Calculated properties

| Crystal | Case | Method | Remark | Conduction band minimum below the vacuum level [eV] |
|---|---|---|---|---|
| CaCdCl₄ | two-dimensional structure, uniaxial strain of +3% in the sheet plane, transverse to the shortest primitive vector, no Poisson relaxation | revPBE+D3 | - | 4.02 |
| BiSc₃Se₂Te₄ | two-dimensional structure | DFT-LDA | doubtful | 5.26 |
| Hf₂SnS₆ | two-dimensional structure, same cell size and shape as Hf₂TiS₆ | rev-vdW-DF2 | - | 5.46 |
| ScSnSbS4 | sheet | HSEsol | doubtful | 4.30 |
| GeSe | two-dimensional structure, under an in-plane biaxial strain of -1.5% | DFT-LDA | - | 3.59 |
| Bi₂Se₂Te | two-dimensional structure | DFT (r2SCAN) | - | 4.54 |
| VReS₄ | two-dimensional structure, uniaxial strain εxx = +3%, x ∥ shortest lattice vector | DFT (r2SCAN) | - | 4.82 |
| WSeS | sheet, +1.5% uniaxial strain along a shortest lattice vector | LAK | doubtful | 3.64 |
| WMoS₂Te₂ | two-dimensional structure, under an in-plane biaxial strain of +3% | SCAN | - | 4.35 |
| MoSe₂ | two-dimensional structure, uniaxially strained by +1% along a shortest lattice vector, transverse dimensions unchanged | DFT (PBE) | - | 3.96 |
| GeAsSe | sheet | DFT (r2SCAN) | - | 3.71 |
| Hf₂TeSeS₂ | two-dimensional structure, under an in-plane biaxial strain of +1.5% | rSCAN | - | 4.94 |